Computed values

PBE predicts that the neutral V_O defect (site 6 of 6) in ordered Hf0.25Zr0.75O2 (space group Amm2, #38) (24-atom cell, from the pure elements) (remark: doubtful: it includes the strain energy of another functional's geometry) has an E_form of 6.08 eV.
MACE-MPA-0 (machine-learned potential) gives the neutral V_Sc defect in ScAlO3 (space group R3c, #161) (40-atom cell, from the pure elements) an E_form of 12.42 eV.
LDA predicts that a neutral Ga interstitial in Ga2AsBi (space group R3m) (28-atom cell, from the pure elements) has an E_form of 1.31 eV.
PBEsol gives the neutral V_O defect (site 2 of 2) in Na2TaNbO6 (space group R3, #146) (40-atom cell, from the pure elements) (remark: doubtful: it includes the strain energy of another functional's geometry) an E_form of 5.64 eV.
SevenNet-0 (machine-learned potential) predicts that the neutral V_Nb defect in TiNb2MoN4 (space group P-6m2, #187) (32-atom cell, from the pure elements) has an E_form of 2.17 eV.
MACE-MPA-0 (machine-learned potential) gives the neutral N_i defect in Re2N (space group P6_3/mmc, #194) (24-atom cell, N-rich) an E_form of 2.41 eV.
PBEsol predicts that the neutral Ge_Si defect in Ge5Si (space group P2_1, #4) (24-atom cell, Ge-rich) has an E_form of 0.06 eV.
rev-vdW-DF2 gives a neutral N interstitial in Nb3CN2 (space group P-6m2) (24-atom cell, from the pure elements) (remark: doubtful: it includes the strain energy of another functional's geometry) an E_form of 2.39 eV.
PBE predicts that the neutral V_Cu defect in CuO (space group P4_2/mmc, #131) (32-atom cell, O-rich) has an E_form of 0.09 eV.
LDA predicts that the neutral V_Ga defect in In2GaSb3 (space group P3m1, #156) (24-atom cell, from the pure elements) has an E_form of 2.07 eV.
vdW-DF gives the neutral V_O defect in anti-Ruddlesden-Popper Ca4Sb2O (space group I4/mmm, #139) (35-atom cell, from the pure elements) an E_form of 6.80 eV.
r2SCAN gives the neutral Cr_i defect in Rb3Cr2Cl9 (space group P6_3/mmc, #194) (28-atom cell, from the pure elements) (remark: doubtful: it includes the strain energy of another functional's geometry) an E_form of -0.19 eV.
PBEsol predicts that the neutral Y_Ta defect in M'-YTaO4 (space group P2/c, #13) (24-atom cell, from the pure elements) has an E_form of 4.04 eV.
SevenNet-0 (machine-learned potential) predicts that the neutral N_i defect in Ni3In2S2 (space group R-3m, #166) (28-atom cell, from the pure elements) has an E_form of 2.10 eV.
LDA predicts that the neutral V_S defect in TaSTe (space group I-4m2, #119) (24-atom cell, from the pure elements) (remark: doubtful: it includes the strain energy of another functional's geometry) has an E_form of 4.42 eV.
r2SCAN+D3(BJ) gives the neutral Hf_Zr defect in HfZrSe3Te (space group P3m1, #156) (24-atom cell, from the pure elements) an E_form of 0.07 eV.